{"formula": "Ga2 Hf5 Ir1", "sg": "Fmmm, no. 69", "xc": "r2SCAN+SOC", "DOS within ~0.4 eV of E_F [states/eV per atom]": 0.956}
{"formula": "Bi1 Sb1 Sc8 Se6", "sg": "Cmmm, no. 65", "xc": "PET-OMat-S (machine-learned potential)", "polycrystalline shear wave velocity [km/s]": 2.542, "Debye temperature Θ_D from the average sound velocity [K]": 300.6}
{"formula": "Al3 Ga5 Se7 Te1", "sg": "P3m1, no. 156", "xc": "DFT (LDA)", "formation energy from the elements [eV atom⁻¹]": -0.6}
{"formula": "Sc3Cu2Al", "sg": "P4/mmm", "xc": "DFT-r2SCAN", "unit-cell parameter a [Å]": 3.265, "unit-cell parameter c [Å]": 10.04, "theoretical density [g/cc]": 4.484, "mean NN distance [Å]": 2.814, "mean interatomic distance between aluminum and its 14 nearest neighbouring atoms [Å]": 3.091}
{"formula": "Al2 Ni1 Ti1", "sg": "P4/mmm, no. 123", "case": "(110) surface plane, t_film = 6.0 Å", "xc": "DFT-r2SCAN", "DOS within ~0.2 eV of E_F [states/eV per atom]": 0.916}
{"formula": "Fe9 La1 Y2", "sg": "R3̄m, no. 166", "xc": "DFT-PBEsol", "remark": "doubtful: the average over energy may be far from the value at the Fermi level itself, and can even change the other way", "DOS within ~0.4 eV of E_F [states/eV per atom]": 1.089}
{"formula": "TiCoPtGa", "sg": "I-4m2", "case": "(100) surface, 7.7 Å film", "xc": "DFT-HSE06", "remark": "doubtful: it includes the strain energy of another functional's geometry", "surface energy per unit area [J/m²]": 2.5}
{"formula": "Te2 W1", "sg": "P6̄m2, no. 187", "case": "2D form, 3 layers thick", "xc": "DFT-HSE06", "calculated E_g^dir [eV]": 1.420}
{"formula": "Co6 Ni1 Ti5", "sg": "Immm, no. 71", "xc": "PET-OMat-S (machine-learned potential)", "remark": "without LO-TO splitting", "highest Γ-point phonon frequency [cm^-1]": 313}
{"formula": "Ti2TaCo3", "sg": "Imma", "xc": "PET-OMat-S (machine-learned potential)", "lowest q = 0 optical phonon frequency ν_opt (minus sign if imaginary) [cm^-1]": -68.32}
{"formula": "Ru2CoNi2Al3", "sg": "R3m", "case": "(11-20) surface, 10.2 Å film", "xc": "r2SCAN+rVV10", "DOS within ~0.2 eV of E_F [states/eV per atom]": 0.539, "spin polarization near E_F [%]": -31.07, "maximum local spin moment [μ_B]": 2.226}
{"formula": "TiBi", "sg": "P4/nmm", "case": "sheet, 2 layers", "xc": "rev-vdW-DF2", "cleaving energy [J/m²]": 0.4}
{"formula": "In2Ga2AlSb5", "sg": "I-4m2", "xc": "HSE12s", "calculated E_g [eV]": 0.8}
{"formula": "Al1 As7 Ga7 Sb1", "sg": "R3m, no. 160", "xc": "DFT-HSE06", "calculated width of the largest electronic gap close to E_F [eV]": 0.524, "calculated HOMO-LUMO gap [eV]": 0.524}
{"formula": "As1 Na1 S2", "sg": "C2/c, no. 15", "case": "(001) surface plane, t_film = 5.5 Å", "xc": "rSCAN", "valence band maximum below the vacuum level [eV]": 5.5}
{"formula": "Au5 Cu1", "sg": "P6̄2m, no. 189", "case": "Zn(Au) (next to 9 Au and 3 Cu), site fraction 1/30", "xc": "DFT (LDA)", "remark": "doubtful: the average over energy may be far from the value at the Fermi level itself, and can even change the other way", "DOS within ~0.4 eV of E_F [states/eV per atom]": 0.270}
{"formula": "ZrZnInAl", "sg": "Pmmm", "case": "neutral In vacancy, 32-atom cell", "xc": "DFT-r2SCAN", "mean outward displacement of first-shell atoms from the defect site [Å]": -0.078, "largest displacement magnitude among host-lattice atoms [Å]": 0.168}
{"formula": "Ga2 Nb1 Pt9", "sg": "P4/mmm, no. 123", "case": "Cd(Ga), site fraction 1/4", "xc": "DFT-r2SCAN", "DOS within ~0.4 eV of E_F [states/eV per atom]": 0.468}
{"formula": "NaMgSO4F", "sg": "C2/c", "case": "neutral S vacancy, 32-atom cell", "xc": "DFT-r2SCAN", "energy at which optical absorption first reaches 10 per micrometre [eV]": 2.555, "reflectance R at λ = 589 nm [%]": 11.75, "index of refraction at 589 nm": 2.028, "imaginary part of the refractive index at 589 nm": 0.154, "index of refraction at 193 nm": 1.452, "imaginary part of the refractive index at 193 nm": 0.027}
{"formula": "Bi2 Ge2 S1 Te4", "sg": "R3m, no. 160", "case": "V(Te) (q = 0) (next to 3 Bi), 36-atom supercell, elemental reference states", "xc": "optB88-vdW", "remark": "doubtful: it includes the strain energy of another functional's geometry", "defect formation enthalpy ΔH_f [eV]": 1.1}
{"formula": "Al1 N2 Zr4", "sg": "Cmcm, no. 63", "case": "V(Zr) (q = 0) (3-fold site), 28-atom supercell, elemental reference states", "xc": "MS-PBEl", "remark": "doubtful: it includes the strain energy of another functional's geometry", "defect formation enthalpy ΔH_f [eV]": 2.5}
{"formula": "As1 Mn2 V1", "sg": "Fm3̄m, no. 225", "case": "(110) surface plane, t_film = 16.0 Å", "xc": "DFT-PBEsol", "remark": "doubtful", "surface energy per unit area [J/m²]": 2.2}
{"formula": "B1 Ni2", "sg": "Pnma, no. 62", "case": "V(Ni) (q = 0) (15-fold site), 24-atom simulation cell, Ni-rich chemical potentials", "xc": "DFT (LDA)", "remark": "doubtful: it includes the strain energy of another functional's geometry", "defect formation enthalpy ΔH_f [eV]": 2.0}
{"formula": "Al1 La2 Mg1", "sg": "P4/mmm, no. 123", "xc": "TASK", "DOS within ~0.2 eV of E_F [states/eV per atom]": 0.588, "average Fermi velocity [10⁵ m/s]": 3.109}
{"formula": "Al2 Se3 Te1 Zn1", "sg": "P1, no. 1", "case": "Cu(Zn), site fraction 1/5", "xc": "DFT-PBEsol", "substitution energy E_sub [eV]": 1.5}
{"formula": "Cu4 Pd7 Ti1", "sg": "P3̄m1, no. 164", "xc": "MACE-MPA-0 (machine-learned potential)", "formation energy from the elements [eV atom⁻¹]": -0.2}
{"formula": "Al1 Ga1 N2", "sg": "P3m1, no. 156", "xc": "DFT-r2SCAN", "unit-cell parameter a [Å]": 3.145, "unit-cell parameter c [Å]": 5.097}
{"formula": "delafossite AgInO2", "sg": "R-3m", "case": "(10-10) surface, 4.7 Å film", "xc": "DFT-r2SCAN", "work function φ [eV]": 5.6}
{"formula": "Bi4 S7 Sn1", "sg": "P3̄m1, no. 164", "case": "Cl(S) (site 2 of 4), site fraction 1/21", "xc": "r2SCAN+rVV10", "unit-cell parameter a [Å]": 4.062, "unit-cell parameter c [Å]": 21.88, "average nearest-neighbor distance at the 3-coordinate dopant site [Å]": 2.918, "per-atom volume change ΔV/V_0 [%]": 0.987}
{"formula": "KLiBr2", "sg": "Cmcm", "xc": "DFT-r2SCAN", "reciprocal of the direction-averaged inverse hole effective mass [m_0]": 1.249}
{"formula": "Al3 Ti2", "sg": "P4/m, no. 83", "xc": "HSEsol", "calculated E_g [eV]": 0.0}
{"formula": "Br2 Li5 N1", "sg": "Immm, no. 71", "xc": "optB88-vdW", "remark": "doubtful: it includes the strain energy of another functional's geometry", "formation energy from the elements [eV atom⁻¹]": -1.2}